Li4Ta3Mo4Re3N16 (Amm2, no. 38)
functional: DFT (PBEsol)
shear modulus: 178 GPa
elastic modulus (E): 435 GPa

Cs3AgTe (Pnma)
functional: HSE06 hybrid DFT
calculated band gap: 2.1 eV

Ag2V2O7 (C2/c, no. 15)
functional: r2SCAN+U
net magnetic moment μ: 0.0 μ_B/atom

Na4GeNb2TeO12 (C2/m)
functional: r2SCAN meta-GGA
incompressibility: 127 GPa

LiSr2AsSe (P63/mmc, no. 194)
functional: HSE06 hybrid DFT
calculated smallest valence-to-conduction band separation at the same k-point: 2.60 eV
calculated fundamental gap including spin–orbit effects: 1.94 eV

silver bismuth sulfide (P63mc, no. 186)
functional: r2SCAN meta-GGA
volumetric mass density: 6.42 g/cm³
formation energy with respect to competing phases: 7 meV/atom
E_coh: 3.08 eV per atom
lab value: AgBiS2 (matildite, P-3m1): density 6.9 g/cm³ (measured density)

CuAl2VN4 (Pmn21, no. 31)
functional: r2SCAN meta-GGA
shear modulus: 84 GPa
elastic modulus (E): 220 GPa

Zr4TiZnSb2 (I4/mcm, no. 140)
functional: r2SCAN meta-GGA
volume per atom: 21 Å³ per atom

Y3ThPa3Ge2Si11 (Pm, no. 6)
functional: r2SCAN meta-GGA
volume per atom: 20 Å³ per atom

aluminum arsenide (Pbam, no. 55)
functional: HSE06 hybrid DFT
calculated smallest valence-to-conduction band separation at the same k-point: 2.34 eV
calculated fundamental gap including spin–orbit effects: 2.19 eV
lab value: AlAs (F-43m): smallest direct gap 3.02 eV; AlAs (zinc blende, F-43m): band gap 2.15 eV (300 K, indirect)

Ni8Cu6Zn (P-3m1)
functional: r2SCAN meta-GGA
remark: the magnetic order is undecided
largest local moment: 0.84 Bohr magnetons
μ_0M_s: 0.00 T
magnitude of the spin polarization at the Fermi level: 0.00 %
min(E_non-FM) − E_FM: -1 meV per magnetic atom

CaFe6Al6 (Immm, no. 71)
functional: r2SCAN meta-GGA
largest local moment: 2.31 Bohr magnetons
μ_0M_s: 0.75 T
magnitude of the spin polarization at the Fermi level: 8 %
min(E_non-FM) − E_FM: 11 meV per magnetic atom

Cr2VMo2O12 (Pbcn, no. 60), (100)-oriented surface
functional: r2SCAN meta-GGA
E_surf: 0.5 J/m^2

Al2GeSe4 (R-3m, no. 166), (0001)-oriented surface
functional: r2SCAN+rVV10
ionization potential (IP): 4.6 eV

Mg4Zn2As2Te3 (P63/mmc, no. 194)
functional: r2SCAN+rVV10
volumetric mass density: 5.08 g/cm³
E_coh: 2.94 eV per atom

Ir8As8Te3Se5 (R3, no. 146)
functional: HSE06 hybrid DFT
Heyd–Scuseria–Ernzerhof (HSE06) bulk modulus B: 169 GPa
modulus of rigidity from HSE06: 111 GPa
E (HSE06): 273 GPa

Ti2OsO6 (P-421m, no. 113)
functional: r2SCAN meta-GGA
volume per atom: 11 Å³ per atom

Na3ErI6 (C2)
functional: r2SCAN+rVV10
ΔH_f: -1.5 eV per atom

Co12Ni17 (I-43m, no. 217)
functional: r2SCAN meta-GGA
largest local moment: 2.00 Bohr magnetons
μ_0M_s: 1.27 T
magnitude of the spin polarization at the Fermi level: 67 %
min(E_non-FM) − E_FM: 86 meV per magnetic atom

Cs2AgYBr4Cl2 (I4/mmm, no. 139), (111)-oriented surface
functional: r2SCAN+rVV10
E_surf: 0.3 J/m^2

Ca5Tc6O24 (C2, no. 5)
functional: r2SCAN meta-GGA
shear modulus: 31 GPa
elastic modulus (E): 79 GPa

LiLa2LuSi2O8F2 (P21, no. 4)
functional: r2SCAN, quasi-harmonic to first order
average linear CTE at 300 K (r2SCAN): 8.8 ppm/K
average Grüneisen parameter at 300 K (r2SCAN): 1.16
(∂P/∂T)_V at 300 K (r2SCAN): 2.75 MPa/K
α_a (300 K, r2SCAN): 6.2 ppm/K
axial thermal expansivity along b at T = 300 K from r²SCAN: -1.3 ppm/K
c-axis CTE at 300 K (r2SCAN): 19.7 ppm/K

K6Bi2O (C2/c, no. 15), (111)-oriented surface
functional: r2SCAN meta-GGA
remark: on (111), next to K and O
adsorption energy ΔE_ads of H2 dissociated into neighboring fragments, calculated with r2SCAN: -1.10 eV

CsNaLiAlO3 (Cc, no. 9)
functional: r2SCAN meta-GGA
volume per atom: 15 Å³ per atom

Tl2W2O7 (P21/c, no. 14)
functional: r2SCAN meta-GGA
ΔH_f: -2.0 eV per atom

Sr10Ce2Cu3O6N6 (C2/m)
functional: r2SCAN meta-GGA
ΔH_f: -1.8 eV per atom

CoIrP4 (P21, no. 4), (001)-oriented surface, spin polarisation off
functional: r2SCAN meta-GGA
remark: may be polar
E_surf: 1.4 J/m^2

K8H2(OH) (P4/nmm, no. 129)
functional: r2SCAN+rVV10
volumetric mass density: 1.05 g/cm³
formation energy with respect to competing phases: 20 meV/atom
E_coh: 1.89 eV per atom
density of states at the Fermi level: 0.30 per eV per atom

wurtzite beryllium selenide, (11-20)-oriented surface, slab: large
functional: the study of adsorption in HSE06 (starting from r2SCAN's structures)
ΔE_ads(CO) at the HSE06 level: -0.53 eV

TaWSi3P (Amm2, no. 38)
functional: r2SCAN meta-GGA
net magnetic moment μ: 0.0 μ_B/atom

AlWO4 (P21/c)
functional: r2SCAN+U
ΔH_f: -2.7 eV per atom

PdAuAl (P-62m, no. 189)
functional: r2SCAN+rVV10
volumetric mass density: 12.01 g/cm³
E_coh: 4.62 eV per atom
density of states at the Fermi level: 0.181 per eV per atom